Within SCAN0, CaC2-type BaO2 (ε_[110] = -1.5%, uniaxial) is found to have a theoretical E_gap of 4.84 eV.
Within PET-OMAD-S+D3(BJ) (machine-learned potential), rhombohedral Zn2Mg2BeTe5 (R3m) (ε = +2.4% along [1-100], all other strain components zero) is found to have a ΔE vs. the undeformed cell of 3.738 meV atom⁻¹ and a σ (uniaxial, tension positive) of 1.746 GPa.
Within r2SCAN, orthorhombic NbTa2Si (Ama2) (+0.5% (010) biaxial strain) is found to have a V/N of 16.7 Å3/atom.
Within PET-OMat-S (machine-learned potential), triclinic Sn2BeMgP2As2 (P1) (+2% (001) biaxial strain) (remark: without LO-TO splitting) is found to have a highest optical phonon frequency at Γ of 499 cm^-1.
Within LDA, V3Cu (Cmmm) is found to have a density of states N(E) averaged over approximately E_F ± 0.2 eV of 0.881 states/eV per atom and a Fermi-surface average of v_F of 3.346 10⁵ m/s.
cubic Pt3Ni (Pm-3m) (fixed TaPt3 cell) was studied in LDA (remark: without LO-TO splitting), where its highest optical phonon frequency at Γ equals 161 cm^-1.
Within HSE06, CrB-type NiB (shear strain of +2.25% between the [100] and [010] directions) is found to have a theoretical E_gap of 0.00 eV. When unstrained NiB (Cmcm) is measured, the band gap is 0 eV (metallic, no gap).
Within PBEsol, Sc2AlN3 (Immm) (+2.4% uniaxial strain along [010]) is found to have a ΔE vs. the undeformed cell of 5.196 meV atom⁻¹ and a σ (uniaxial, tension positive) of 6.666 GPa.
rhombohedral ZnS (R3m) (+4.5% (0001) biaxial strain) was studied in PBEsol, where its minimum optical phonon frequency ω_min at the Γ point (imaginary modes negative) equals 56.92 cm^-1.
Within PBEsol, orthorhombic Zn4CuRuLa2 (Amm2) is found to have a theoretical E_gap of 0.00 eV.
tetragonal ZnPt2ScLa (I-4m2) was studied in BEEF-vdW, where its density of states N(E) averaged over approximately E_F ± 0.2 eV equals 0.774 states/eV per atom.
rhombohedral LaYO3 (R32) was studied in PBEsol (remark: without LO-TO splitting), where its highest optical phonon frequency at Γ equals 541 cm^-1.